{"formula": "HfO2:Be (Pca2₁, 3.12% cation-site substitution, 1.56% of O sites vacant for charge balance)", "case": "stress-free, one quasi-random Hf31BeO63 cell, single domain, axis 1 the long one and 3 along the polarization as counted from fluorite", "xc": "PBEsol", "remark": "not checked against measurements", "elastic modulus C11 [GPa]": 360, "elastic modulus C22 [GPa]": 371, "elastic modulus C33 [GPa]": 360, "elastic modulus C23 [GPa]": 119, "elastic modulus C13 [GPa]": 111, "elastic modulus C12 [GPa]": 143}
{"formula": "Pca2_1 HfO2:(Al,Gd) with 3.12% Al and 3.12% Gd on the cation sublattice and 1.56% charge-compensating V_O on the O sublattice", "case": "stress-free, one quasi-random Hf30AlGdO63 cell, single domain, axis 1 the long one and 3 along the polarization as counted from fluorite", "xc": "PBEsol", "remark": "not checked against measurements", "elastic modulus C11 [GPa]": 343, "elastic modulus C22 [GPa]": 380, "elastic modulus C33 [GPa]": 378, "elastic modulus C23 [GPa]": 127, "elastic modulus C13 [GPa]": 105, "elastic modulus C12 [GPa]": 136}
{"formula": "polar orthorhombic (Pca21) ZrO2 with Mg on 3.12% of the cation sites and compensating vacancies on 1.56% of the O sites", "case": "(001) film at -1% biaxial strain, one quasi-random Zr31MgO63 cell, single domain, axis 1 the long one and 3 along the polarization as counted from fluorite", "xc": "LDA", "remark": "not checked against measurements", "elastic modulus C11 [GPa]": 409, "elastic modulus C22 [GPa]": 388, "elastic modulus C33 [GPa]": 393, "elastic modulus C23 [GPa]": 142, "elastic modulus C13 [GPa]": 138, "elastic modulus C12 [GPa]": 184}
{"formula": "O-doped wurtzite Al0.75Sc0.25N with O on 6.25% of anion sites and charge-compensating vacancies on 2.08% of cation sites", "case": "stress-free, one quasi-random Al35Sc12N45O3 cell, single domain", "xc": "PBEsol", "remark": "not checked against measurements", "elastic modulus C11 [GPa]": 298, "elastic modulus C12 [GPa]": 141, "elastic modulus C13 [GPa]": 119, "elastic modulus C33 [GPa]": 227, "elastic modulus C44 [GPa]": 93}